PaCl5 [C2/c], electrons
functional: HSE06+SOC
remark: The electrons are so heavy that they may hop rather than move in bands, which the calculation assumes
highest power factor over relaxation time (300 K): 11 ×10¹⁰ W/(m K² s)
highest power factor over relaxation time (600 K): 7.5 ×10¹⁰ W/(m K² s)
highest power factor over relaxation time (900 K): 5.7 ×10¹⁰ W/(m K² s)

tetragonal ordered CdSn₀.₅Si₀.₅As₂ [No. 121], p-type transport
functional: HSE06+SOC
highest power factor over relaxation time (with a coefficient of at least 100 microvolt per K, 300 K): 9.6 ×10¹⁰ W/(m K² s)

orthorhombic Mg₃V₂O₈ [No. 64], p-type transport
functional: r2SCAN+SOC
highest power factor over relaxation time (600 K): 13 ×10¹⁰ W/(m K² s)
highest power factor over relaxation time (900 K): 14 ×10¹⁰ W/(m K² s)

Ti₂CS MAX phase, free carriers (electrons)
functional: r2SCAN+SOC
remark: The undoped crystal's own electrons and holes change the coefficient by 10 μV/K or more up to 10²¹ per cm³ at 300 K, up to 10²¹ at 600 K and up to 10²¹ at 900 K, and the second set's often at heavier doping and lower temperature too. Those values hang on the overlap, and on giving electrons and holes the same relaxation time. r2SCAN can close a real gap
highest power factor over relaxation time (300 K): 10 ×10¹⁰ W/(m K² s)

rhombohedral ordered Sn₀.₈Ge₀.₂Te₀.₈Se₀.₂ [No. 160], p-type transport
functional: r2SCAN+SOC
remark: The undoped crystal's own electrons and holes change the coefficient by 10 μV/K or more up to 10¹⁸ per cm³ at 300 K, up to 10¹⁹ at 600 K and up to 10²⁰ at 900 K, and the second set's often at heavier doping and lower temperature too. Those values, of which some even have their sign reversed, hang on the gap, and on giving electrons and holes the same relaxation time. r2SCAN usually makes a gap too narrow. HSE06 gives these bands a gap of 0.17 eV
highest power factor over relaxation time (300 K): 15 ×10¹⁰ W/(m K² s)
highest power factor over relaxation time (600 K): 46 ×10¹⁰ W/(m K² s)
highest power factor over relaxation time (900 K): 80 ×10¹⁰ W/(m K² s)

ZnS [P3m1], electrons
functional: r2SCAN+SOC
highest power factor over relaxation time (300 K): 1.5 ×10¹⁰ W/(m K² s)
highest power factor over relaxation time (600 K): 4.6 ×10¹⁰ W/(m K² s)
highest power factor over relaxation time (900 K): 8.2 ×10¹⁰ W/(m K² s)

SrBi2Ta2O9 [I4/mmm], holes
functional: HSE06+SOC
highest power factor over relaxation time (300 K): 19 ×10¹⁰ W/(m K² s)
highest power factor over relaxation time (600 K): 30 ×10¹⁰ W/(m K² s)
highest power factor over relaxation time (900 K): 38 ×10¹⁰ W/(m K² s)

trigonal ordered W₀.₅Mo₀.₅S₂ [No. 164], p-type transport
functional: r2SCAN+SOC
remark: The undoped crystal's own electrons and holes change the coefficient by 10 μV/K or more up to 10¹⁸ per cm³ at 900 K, and the second set's often at heavier doping and lower temperature too. Those values hang on the gap, and on giving electrons and holes the same relaxation time. r2SCAN usually makes a gap too narrow. HSE06 gives these bands a gap of 1.33 eV
highest power factor over relaxation time (300 K): 4.1 ×10¹⁰ W/(m K² s)
highest power factor over relaxation time (600 K): 12 ×10¹⁰ W/(m K² s)
highest power factor over relaxation time (900 K): 22 ×10¹⁰ W/(m K² s)

hexagonal BeS [No. 186], free carriers (electrons)
functional: r2SCAN+SOC
highest power factor over relaxation time (300 K): 6.6 ×10¹⁰ W/(m K² s)
highest power factor over relaxation time (600 K): 15 ×10¹⁰ W/(m K² s)

cubic Rb₂PbCl₆ [No. 225], p-type transport
functional: HSE06+SOC
highest power factor over relaxation time (300 K): 23 ×10¹⁰ W/(m K² s)
highest power factor over relaxation time (600 K): 37 ×10¹⁰ W/(m K² s)
highest power factor over relaxation time (900 K): 44 ×10¹⁰ W/(m K² s)

hexagonal ordered W₀.₂₅Mo₀.₇₅Se₂ [No. 187], free carriers (electrons)
functional: r2SCAN+SOC
remark: The undoped crystal's own electrons and holes change the coefficient by 10 μV/K or more up to 10¹⁸ per cm³ at 900 K, and the second set's often at heavier doping and lower temperature too. Those values hang on the gap, and on giving electrons and holes the same relaxation time. r2SCAN usually makes a gap too narrow
highest power factor over relaxation time (with a coefficient of at least 100 microvolt per K, 300 K): 16 ×10¹⁰ W/(m K² s)

triclinic NaLa(SO₄)₂ [No. 2], free carriers (electrons)
functional: HSE06+SOC
remark: The electrons are so heavy that they may hop rather than move in bands, which the calculation assumes
highest power factor over relaxation time (300 K): 2.2 ×10¹⁰ W/(m K² s)
highest power factor over relaxation time (600 K): 1.6 ×10¹⁰ W/(m K² s)
highest power factor over relaxation time (900 K): 1.3 ×10¹⁰ W/(m K² s)

orthorhombic NH₄Al(CO₃)(OH)₂ [No. 62], free carriers (electrons)
functional: HSE06+SOC
highest power factor over relaxation time (with a coefficient of at least 100 microvolt per K, 300 K): 3.4 ×10¹⁰ W/(m K² s)

trigonal CaSb₄Te₇ [No. 164], p-type transport
functional: HSE06+SOC
highest power factor over relaxation time (with a coefficient of at least 100 microvolt per K, 300 K): 4.3 ×10¹⁰ W/(m K² s)

hexagonal ZnIn₂S₄ [No. 164], free carriers (electrons)
functional: HSE06+SOC
highest power factor over relaxation time (300 K): 2.0 ×10¹⁰ W/(m K² s)
highest power factor over relaxation time (600 K): 4.2 ×10¹⁰ W/(m K² s)
highest power factor over relaxation time (900 K): 6.2 ×10¹⁰ W/(m K² s)

orthorhombic Ti₃Sn₂O₁₀ [No. 35], free carriers (electrons)
functional: HSE06+SOC
highest power factor over relaxation time (with a coefficient of at least 100 microvolt per K, 600 K): 11 ×10¹⁰ W/(m K² s)